Y3Ag2Ga4 [C2/m, monoclinic] by r²SCAN => mean Bader charge (Y) 1.64 e, mean Bader charge (Ag) -1.04 e, mean Bader charge (Ga) -0.71 e
HgCl [I4/mmm] by r2SCAN+rVV10 => mean Bader charge (Hg) 0.54 e, mean Bader charge (Cl) -0.54 e
Ti6In2Si [P-62m, hexagonal] by r²SCAN => mean Bader charge (Ti) 0.89 e, mean Bader charge (In) -1.52 e, mean Bader charge (Si) -2.32 e
MgAu2F8 [P21/c, monoclinic] by r²SCAN => mean Bader charge (Mg) 1.81 e, mean Bader charge (Au) 1.59 e, mean Bader charge (F) -0.62 e